| Formula | Space group | System | Functional | E<sub>f</sub> [eV/atom] |
|---|---|---|---|---|
| CoPt<sub>3</sub>SiGe<sub>3</sub> | Pm | - | MACE-MPA-0 (machine-learned potential) | -0.48 |
| ordered In<sub>0.5</sub>Ga<sub>0.5</sub>Sb | F-43m | - | DFT-PBEsol | -0.09 |
| Ti<sub>3</sub>SiGe<sub>4</sub> | P3m1 | - | DFT-PBEsol | 0.47 |
| ordered GaSe<sub>0.5</sub>S<sub>0.5</sub> | P-3m1 | P-3m1-ordered, unlike-pair fraction 17% | MACE-MPA-0+D3(BJ) (machine-learned potential) | -0.66 |
| Na<sub>2</sub>NiO<sub>2</sub> | P2<sub>1</sub>/m | - | vdW-DF-cx | -1.27 |
| Hg2Mg2S3Se | P3m1 | - | DFT-PBEsol | -0.77 |
| PtPdGeSi | Pmn2<sub>1</sub> | - | MACE-MPA-0 (machine-learned potential) | -0.56 |
| ScYAlN<sub>3</sub> | P3m1 | - | DFT (LDA) | -1.86 |